Simulation summary

| Compound | Space group | Case | Theory | Remark | Result | experiment |
|---|---|---|---|---|---|---|
| Zn2MnSnO6 | R3 | - | r²SCAN+U+rVV10 | - | volume 10.3 Å³/atom | - |
| LaAgRuO4 | P-1, No. 2 | - | DFT (r2SCAN) | - | magnetic moment 0.00 μB/atom | - |
| KCoO2 | I-42d, No. 122 | - | DFT (r2SCAN) | - | shear modulus 30 GPa; Young's modulus 79 GPa | - |
| Mn3CoSb5 | P6_3/mmc, No. 194 | - | r²SCAN+rVV10 | - | largest atomic moment 4.05 μB; magnetisation 0.76 T; size of the spin polarisation at Fermi level 24 %; lead of parallel spins over the best other order 15 meV per magnetic atom | - |
| Zr3N4 (zirconium(IV) nitride) | Pnma, No. 62 | - | DFT (r2SCAN) | - | formation energy -1.81 eV/atom | - |
| FeCo3Ni3B3(0001) | P6_3mc, No. 186 | - | DFT (r2SCAN) | - | surface energy 2.50 J/m2 | - |
| Cu6Ni2Al3GeS12 | I-4 | - | DFT (r2SCAN) | - | shear modulus 31 GPa; Young's modulus 84 GPa | - |
| SrZnO | Cmcm, No. 63 | - | DFT (r2SCAN) | - | volume 17.3 Å³/atom | - |
| Mg4HfTa3O10 | P-1, No. 2 | spin polarization neglected | DFT (r2SCAN) | - | volume 11.6 Å³/atom | - |
| CdGa2Sb2Te(011) | Imm2, No. 44 | - | DFT (r2SCAN) | - | surface energy 0.54 J/m2 | - |
| GaSiAsO5 | P1, No. 1 | - | r²SCAN+rVV10 | - | density 4.08 g/cm³; energy above competing phases 27 meV/atom; cohesive energy 5.34 eV/atom | - |
| NiAs-type chromium(II) selenide | P6_3/mmc, No. 194 | - | PBEsol+DMFT at 600 K with a fixed double counting | - | magnetic ions' share of the states at the poorer edge of the gap by DMFT, taken as 0 if there is no gap or a wide band sets it 0.00 %; mean lasting moment of the Cr atoms by DMFT 3.98 μB | - |
| double perovskite La2MgGeO6 | - | - | DFT (r2SCAN) | - | formation energy -3.13 eV/atom | - |
| MnScO3 | P-1, No. 2 | - | r²SCAN+U | - | largest atomic moment 3.31 μB; magnetisation 0.00 T; lead of parallel spins over the best other order -15.4 meV per magnetic atom | MnScO3 (hexagonal YMnO3 type, P63cm): ordered moment = 4 μB (for Mn, approximate, neutron diffraction) |
| MgTi2CN2 | P-3m1 | - | DFT-PBEsol | - | formation energy -1.25 eV/atom | - |
| BeSnBi2 | P3m1, No. 156 | - | r²SCAN+rVV10 | - | magnetic moment 0.00 μB/atom | - |
| CuCr4VOS7(11-20) | R3m, No. 160 | - | DFT (r2SCAN) | - | work function 5.20 eV | - |
| Nb2VS4 | Pmma, No. 51 | - | r²SCAN+rVV10 | - | bulk modulus 108 GPa | - |
| ZrCo2Ag | P3, No. 143 | - | DFT (r2SCAN) | - | volume 14.8 Å³/atom | - |
| Sr9Ni3O14 | Pmmm | - | DFT (r2SCAN) | the magnetic order is undecided | largest atomic moment 0.76 μB; magnetisation 0.07 T; size of the spin polarisation at Fermi level 15 %; lead of parallel spins over the best other order 0.0 meV per magnetic atom | - |
| La3AgO5 | Pbcm, No. 57 | - | DFT (r2SCAN) | - | volume 18.9 Å³/atom | - |
| CsK4GeO4(NH2) | C2, No. 5 | - | DFT (r2SCAN) | - | formation energy -1.33 eV/atom | - |
| LiSrCuSnSe4 | I-4, No. 82 | - | r²SCAN+rVV10 | - | density 4.95 g/cm³; energy above competing phases 45 meV/atom; cohesive energy 3.79 eV/atom | - |
| MgSO3·5H2O | P1 | - | hybrid DFT (HSE06) | - | computed least direct gap 6.62 eV | - |
| YMn3AlB | Amm2 | - | DFT (r2SCAN) | - | computed band gap 0.00 eV | - |
| ScVN2 | P6_3/mmc, No. 194 | - | PBEsol+DMFT at 600 K | - | magnetic ions' share of the states at the poorer edge of the gap by DMFT, taken as 0 if there is no gap or a wide band sets it 0.00 % | - |
| Y7B | Cmcm, No. 63 | - | DFT (r2SCAN) | - | volume 29.8 Å³/atom | - |
| Lu2NiO4 | P-1, No. 2 | - | r²SCAN+U | - | volume 11.7 Å³/atom | - |
| K4TlAgS4(100) | I222, No. 23 | - | DFT (r2SCAN) | - | surface energy 0.31 J/m2 | - |
| Ba2Si(BF4)2F6 | C2/m, No. 12 | - | DFT (r2SCAN) | - | shear modulus 13 GPa; Young's modulus 35 GPa | - |
| ZnSnS | P2_1, No. 4 | - | r²SCAN+rVV10 | - | density 4.82 g/cm³; energy above competing phases 63 meV/atom; cohesive energy 3.33 eV/atom | - |
| zinc-blende tin carbide | - | - | r²SCAN+rVV10 | - | density 6.80 g/cm³; energy above competing phases 713 meV/atom; cohesive energy 4.87 eV/atom | - |